At the rev-vdW-DF2 on r2SCAN+rVV10 geometries level, one N atom on free-standing graphene with a Stone-Wales defect (where it lands) (remark: bonds of the sheet break open) shows a net spin moment of 1 μB. At the r2SCAN+rVV10//rev-vdW-DF2 level, the surface reaction SiBrCl3* → SiBrCl2* + Cl* over ZrSi2(021), Si-terminated, axes c < a < b (remark: not checked against measurements) shows a reaction energy (each species adsorbed separately) of -1.80 eV. According to RPBE on r2SCAN geometries, an extra Au atom in amorphous W64B20N16 (relaxed from the largest voids, mean over sites) (remark: not checked against measurements; a learned potential made the glass; the glass settled further at some sites) has a solution energy (against bulk Au) of 1.39 eV. At the harmonic transition-state theory on optB88-vdW//rev-vdW-DF2 level, the reaction SiF2I2* → SiF2I* + I* on Mo/Si-terminated tetragonal MoSi2(110) (remark: the same calculation in rev-vdW-DF2 missed its lab check on barriers) shows a log10 of the forward rate constant in s⁻¹ (200 °C) of 11.6, a log10 of the forward rate constant in s⁻¹ (300 °C) of 11.7, a log10 of the forward rate constant in s⁻¹ (400 °C) of 11.8, a log10 of the backward rate constant in s⁻¹ (300 °C, per site at unit coverages) of 2.8 and a log10 of the reaction probability per collision from the gas (300 °C) of 0.0. At the DD-PBE0 on HSE06 geometries level, Zn on Ga's site next to a vacancy of N in wurtzite GaN (P63mc) (charge +1, spin 1/2, about Cs symmetry, nucleus: Ga with 3 N at 1.90 Å, with the most spin, mean of 2 alike) (remark: this charge is never the stable one) shows a quadrupole coupling eQVzz/h of ⁶⁹Ga of 76.5 MHz and a net spin on the atom (in its Voronoi cell) of 0.185 electrons. At the r²SCAN level, silver on the hafnium site (AgHf) in hafnium zirconate (Pc) (ferroelectric orthorhombic phase with alternating (001) planes of Hf and Zr, q = -1) shows a Bader charge of Hf (one atom 3.7 Å from the defect's centre) of 2.65 e. At the PBEsol on r2SCAN geometries level, interstitially incorporated Mo in amorphous GeS2 (defect charge +2, EF at mid-gap, mean over cells (lowest-energy site in each)) (remark: not checked against measurements; a learned potential made the glass; the guest binds to a flaw of the glass in some cells; charge or spin leaves the guest in some cells; an electronic state is unsure) shows a solution energy (against bulk Mo) of 1.52 eV and a solution energy (against a free Mo atom) of -5.60 eV. According to r2SCAN+rVV10//rev-vdW-DF2, the reaction HCOOH* → CHOH* + O* on Mo(321) precovered with 1.2 C6H6 per nm² (1.67 nm² cell) (remark: not checked against measurements) has a reaction energy (each species adsorbed separately) of -1.19 eV. At the CCSD(T)//ωB97X-D3(BJ) level, the gas-phase reaction GeCl4 + (CH3)2NNH2 → GeCl3NHN(CH3)2 + HCl (remark: the same calculation in ωB97M-V missed its lab check on activation energies; its basis overbinds saddles with such heavy atoms, so the barrier is probably too low) shows an activation enthalpy at 298 K (from separated reactants, singlet path) of 56.2 kJ/mol. According to r2SCAN+rVV10, ferroelectric t-PbTiO3(001) (space group P4mm) between O-terminated IrO2(110) electrodes in short circuit (11 cation planes thick, ending in PbO, rutile IrO2 strained to fit the film, single domain, planes counted from the interface that the polarization points away from) (remark: not checked against measurements; an electrode reconstructed; an interface reacted) has a density of states at the Fermi level in cation plane 7 of 3.8e-05 per eV per cation, a density of states at the Fermi level in cation plane 8 of 0.00028 per eV per cation, a density of states at the Fermi level in cation plane 9 of 0.00099 per eV per cation, a density of states at the Fermi level in cation plane 10 of 0.011 per eV per cation and a density of states at the Fermi level in cation plane 11 of 0.062 per eV per cation. At the r2SCAN+rVV10//rev-vdW-DF2 level, SiCl4 on the Si-terminated (111) facet of TiSi2 (C54 structure) after preadsorption of 3.7 N(CH3)2 per nm² (surface cell area 1.36 nm²) (remark: the same calculation in rev-vdW-DF2 missed its lab check on clean surfaces) shows an adsorption energy (negative if bound) of -0.37 eV and a change in adsorption energy from the clean surface (positive if weaker) of 0.01 eV. According to ωB97M-V/SMD//B3LYP-D4 with no outer waters, [Cr(C6H4O2)2(H2O)2]⁻ dissolved in water (octahedral, quartet, ligand bound by 4 phenolic O; ligand, in any protonation state: catecholate) has a HOMO energy of -7.189 eV, a LUMO energy (may be a diffuse state) of 0.722 eV, a continuum solvation energy of -321.2 kJ/mol and a dipole moment (about the center of mass) of 9.64 D.